| crystal | space group | system | method | remark | result |
|---|---|---|---|---|---|
| Mg2Y2O5 | P63/mmc | on the lattice of Mg2Sc2O5 | r²SCAN | doubtful | hole effective mass (harmonic mean over directions) 1.408 mₑ |
| tetragonal AgInSnTe4 | I-4, no. 82 | - | r²SCAN | - | hole effective mass (harmonic mean over directions) 0.219 mₑ |
| triclinic C6H2B2Cl2O4 | P-1, no. 2 | P = 2 GPa | PBEsol+D3(BJ) | doubtful | hole effective mass (harmonic mean over directions) 1.455 mₑ |
| Al2SSe2 | I41md | -3.6% uniaxial strain along [110], other dimensions held | GGA-PBEsol | - | hole effective mass (harmonic mean over directions) 0.505 mₑ; strain energy 4.911 meV per atom; uniaxial stress (+ tensile, − compressive) -1.486 GPa |
| monoclinic Pb2HgS2Te | Cm, no. 8 | - | WC | doubtful | hole effective mass (harmonic mean over directions) 0.313 mₑ |
| CH8N4O4Te | P-1 | -1% biaxial strain in the (100) plane | r²SCAN+D3(BJ) | - | hole effective mass (harmonic mean over directions) 2.627 mₑ; strain energy 0.090 meV per atom; mean in-plane stress (negative in compression) -0.233 GPa |
| monoclinic C5H8N4O4 | Cc, no. 9 | P = 2 GPa | LDA | - | hole effective mass (harmonic mean over directions) 2.774 mₑ |
| La2Zr2O7 pyrochlore | - | - | HSE | doubtful | hole effective mass (harmonic mean over directions) 0.797 mₑ |
| fergusonite LuNbO4 | - | under uniaxial strain of +2% in the [010] direction, other dimensions fixed | r²SCAN+SOC | - | hole effective mass (harmonic mean over directions) 1.852 mₑ; strain energy 3.483 meV per atom; uniaxial stress (+ tensile, − compressive) 4.575 GPa |
| Au2HgGeS4 | Pmn21 | - | r²SCAN | doubtful | hole effective mass (harmonic mean over directions) 0.803 mₑ |
| trigonal InSeCl | P3m1, no. 156 | - | LDA | doubtful: it relaxed to a cell whose proportions differ from the given one's by over 8% | hole effective mass (harmonic mean over directions) 0.454 mₑ |
| triclinic C4H6N4O3S2 | P-1, no. 2 | biaxial ε∥ = -1.5%, (100) plane | r²SCAN+D3(BJ) | doubtful | hole effective mass (harmonic mean over directions) 5.970 mₑ |
| triclinic C26H8I2F14N2O4 | P-1, no. 2 | - | rVV10 | doubtful | hole effective mass (harmonic mean over directions) 4.402 mₑ |
| Ti4PdPtNi2Si4 | Pm | - | AM05 | - | hole effective mass (harmonic mean over directions) 1.247 mₑ |
| orthorhombic MgY2O4 | Cmce, no. 64 | - | GGA-PBEsol | doubtful | hole effective mass (harmonic mean over directions) 1.743 mₑ |
| MgAl2Se2S2 | C2 | - | MS2 | - | hole effective mass (harmonic mean over directions) 1.377 mₑ |
| monoclinic SnS2O8 | C2/m, no. 12 | - | r²SCAN | doubtful | hole effective mass (harmonic mean over directions) 5.504 mₑ |
| rhombohedral ordered KTa0.5Nb0.5O3 | R3m, no. 160 | - | GGA-PBEsol | doubtful | hole effective mass (harmonic mean over directions) 1.409 mₑ |
| Cd6S2SeTe3 | Cm | -1% biaxial strain in the (001) plane | r²SCAN | - | hole effective mass (harmonic mean over directions) 0.235 mₑ; strain energy 1.180 meV per atom; mean in-plane stress (negative in compression) -0.539 GPa |
| double perovskite Ca2LaNbO6 | - | under uniaxial strain of -1% in the [001] direction | GGA-PBEsol | - | hole effective mass (harmonic mean over directions) 3.112 mₑ; strain energy 0.608 meV per atom; uniaxial stress (+ tensile, − compressive) -1.292 GPa |
| trigonal Cd5MgS3Se3 | P3m1, no. 156 | - | PBEsol+D3(BJ) | - | hole effective mass (harmonic mean over directions) 0.279 mₑ |
| monoclinic GaBr2 | C2/m, no. 12 | P = 6 GPa | LDA | - | hole effective mass (harmonic mean over directions) 0.514 mₑ |
| triclinic C12H14Cl4N4O2Pt | P-1, no. 2 | P = 1.5 GPa | r²SCAN+D3(BJ) | doubtful | hole effective mass (harmonic mean over directions) 4.489 mₑ |
| C6H13ClN2 | Cmc21 | - | rVV10 | doubtful | hole effective mass (harmonic mean over directions) 6.447 mₑ |